DFT results

According to rev-vdW-DF2, Ta(CH$_{3}$O)$_{4}$ adsorbed on Al-terminated Al$_{3}$Ta(110) precovered with 10.8 O per nm² (surface cell area 1.4 nm²) (remark: the surface itself rearranges; the layer rearranges into a lower form than its reference; the layer has a lower arrangement that the search missed) has a shortest Ta_ads–Ta_surf distance of 2.79 Å, a shortest Ta–Al bond length between adsorbate and surface of 2.80 Å, a shortest O–Al bond length between adsorbate and surface of 1.91 Å, a d$_{max}$(Ta-O) within the adsorbate of 2.02 Å and a d$_{max}$(C-O) within the adsorbate of 1.45 Å.